DFT results

rhenium nitride Re3N in P-6m2 by TASK (remark: not checked against measurements) => total Fermi surface area, summed over both spins 35.8 Å⁻², mean Fermi velocity v_F 7.09 ×10⁵ m/s, g(E_F), electronic density of states per atom at the Fermi level 0.396 states/(eV atom)
alpha-Ti in P63/mmc by HSE06 (remark: not checked against measurements; the lattice has imaginary phonons at 295 K in one or more functionals) => total Fermi surface area, summed over both spins 23.0 Å⁻², mean Fermi velocity v_F 4.79 ×10⁵ m/s, g(E_F), electronic density of states per atom at the Fermi level 0.529 states/(eV atom)
CrB-type ZrAl in Cmcm by PBEsol (remark: not checked against measurements) => total Fermi surface area, summed over both spins 23.7 Å⁻², mean Fermi velocity v_F 4.93 ×10⁵ m/s, g(E_F), electronic density of states per atom at the Fermi level 0.640 states/(eV atom)
intermetallic ScCu2 in I4/mmm by r²SCAN (remark: not checked against measurements) => total Fermi surface area, summed over both spins 21.9 Å⁻², mean Fermi velocity v_F 6.30 ×10⁵ m/s, g(E_F), electronic density of states per atom at the Fermi level 0.366 states/(eV atom)
intermetallic PtCu3 in Pm-3m by r²SCAN (remark: not checked against measurements) => total Fermi surface area, summed over both spins 34.7 Å⁻², mean Fermi velocity v_F 8.35 ×10⁵ m/s, g(E_F), electronic density of states per atom at the Fermi level 0.396 states/(eV atom)
LiIrGa2 in Fm-3m by TASK (remark: not checked against measurements) => total Fermi surface area, summed over both spins 36.3 Å⁻², mean Fermi velocity v_F 10.4 ×10⁵ m/s, g(E_F), electronic density of states per atom at the Fermi level 0.322 states/(eV atom)
intermetallic NbRh in P2/m by RPBE (remark: not checked against measurements; the lattice has imaginary phonons at 295 K in one or more functionals) => total Fermi surface area, summed over both spins 38.8 Å⁻², mean Fermi velocity v_F 4.41 ×10⁵ m/s, g(E_F), electronic density of states per atom at the Fermi level 1.05 states/(eV atom)
α-AsRh2 by LAK (remark: not checked against measurements) => total Fermi surface area, summed over both spins 29.6 Å⁻², mean Fermi velocity v_F 8.43 ×10⁵ m/s, g(E_F), electronic density of states per atom at the Fermi level 0.342 states/(eV atom)
Heusler AlCu2Hf by LAK (remark: not checked against measurements) => total Fermi surface area, summed over both spins 25.7 Å⁻², mean Fermi velocity v_F 8.39 ×10⁵ m/s, g(E_F), electronic density of states per atom at the Fermi level 0.277 states/(eV atom)
AlB2-type niobium diboride by HSE06 (remark: not checked against measurements) => total Fermi surface area, summed over both spins 50.7 Å⁻², mean Fermi velocity v_F 10.3 ×10⁵ m/s, g(E_F), electronic density of states per atom at the Fermi level 0.295 states/(eV atom)
WRh3 in P63/mmc by HSE06 (remark: not checked against measurements; this method has a lower state, which isn't used) => total Fermi surface area, summed over both spins 27.9 Å⁻², mean Fermi velocity v_F 5.05 ×10⁵ m/s, g(E_F), electronic density of states per atom at the Fermi level 0.595 states/(eV atom)
strontium silver germanide SrAg2Ge2 in I4/mmm by r²SCAN + spin-orbit coupling (remark: not checked against measurements) => total Fermi surface area, summed over both spins 19.2 Å⁻², mean Fermi velocity v_F 9.10 ×10⁵ m/s, g(E_F), electronic density of states per atom at the Fermi level 0.291 states/(eV atom)